First-principles data

We ran GGA-PBEsol on the F adatom on the (110) surface of cubic RuAl in Pm-3m, cubic (unreconstructed, with the step along [1-11], on the vicinal (5 4 -1) surface with terraces 10.9 Å wide, one F per 10.3 Å of step, with F in the terrace's middle, bonded to 1 Ru of the terrace) and found that its height relative to the unrelaxed terrace is 2.09 Å and its minimum F-Ru distance is 1.93 Å.
We ran GGA-PBEsol on the germanium impurity atom on the (111) facet of cubic Cu in Fm-3m, cubic (unreconstructed, with the A step (close-packed, with a square microfacet), on the vicinal (557) surface with terraces 12.4 Å wide, one Ge per 7.6 Å of step, with Ge as an adatom on the terrace, in an fcc hollow) and found that its height relative to the unrelaxed terrace is 1.79 Å and its minimum Ge-Cu distance is 2.37 Å.
When the O adatom on the (100) surface of cubic TiN in Fm-3m, cubic (unreconstructed, with the step along [010], on the vicinal (501) surface with terraces 10.5 Å wide, one O per 8.4 Å of step, with O in the terrace's middle, bonded to 1 N of the terrace and 2 Ti of the terrace) is calculated with GGA-PBEsol, the height relative to the unrelaxed terrace is 1.22 Å and the minimum O-N distance is 1.45 Å.
We ran GGA-PBEsol on adsorbed atomic C on the (110) surface of W in Im-3m (unreconstructed, with the step along [1-11], on the vicinal (5 4 -1) surface with terraces 11.6 Å wide, one C per 8.2 Å of step, with C in the terrace's middle, bonded to 2 W of the terrace) and found that its height relative to the unrelaxed terrace is 1.29 Å and its minimum C-W distance is 1.94 Å.